Calculated properties

Task: estimate the PBEsol on r2SCAN+rVV10 geometries result for an isolated slab with 12 metal-atom layers built from bulk ferroelectric Pca21 ZrO<sub>2</sub> in the (101) orientation (polar along c, each face carrying 3 H<sub>2</sub>O per 37 Å² cell, with 1 H⁺ fewer on the positive face and 1 more on the negative face) (remark: not checked against measurements).
Answer: surface formation energy (mean of both faces, relative to the crystal and free H2O at 0 K) -0.20 J m-2, formation energy relative to monoclinic P21/c bulk and gas-phase H<sub>2</sub>O at 0 K 14.7 meV per cation and energy of the parent bulk crystal relative to the bulk monoclinic (P21/c) phase 52.3 meV per cation

Task: estimate the r2SCAN on r2SCAN+rVV10 geometries result for a T-phase (P42/nmc) Hf<sub>0.5</sub>Zr<sub>0.5</sub>O<sub>2</sub> (001) film with 4 layers of metal ions and vacuum on both sides (cations ordered in alternating Hf and Zr planes, 2 H<sub>2</sub>O added to each face of the 26 Å² surface cell, Miller indices for a 3.6 × 3.6 × 5.2 Å cell) (remark: the same calculation in r2SCAN+rVV10 missed its lab check; it may have no barrier to the lower form; only metastable).
Answer: surface formation energy (mean of both faces, relative to the crystal and free H2O at 0 K) -0.02 J m-2 and integral adsorption energy per H<sub>2</sub>O, starting from the uncovered film (negative for exothermic uptake) -1.146 eV

Task: estimate the one-shot HSE06 on r2SCAN+rVV10 orbitals and geometries result for polar o-HfO<sub>2</sub> (010) (bulk Pmn2_1, free-standing slab, 6 cation layers) (clean slab, indexed to a 3.4 × 5.1 × 3.8 Å bulk cell) (remark: not checked against measurements).
Answer: surface formation energy (mean of both faces) 0.88 J m-2, total energy relative to the bulk m-phase (P21/c) 371.2 meV per cation and energy of the parent bulk crystal relative to the bulk monoclinic (P21/c) phase 136.2 meV per cation